Simulation summary

Sc$_{5}$GeTe$_{5}$ [P$\bar{1}$], selenium dopant on a tellurium site (site 3 of 3), sublattice concentration 1/15 by r2SCAN → density of states within about 0.4 eV of the Fermi energy 0.302 states/eV per atom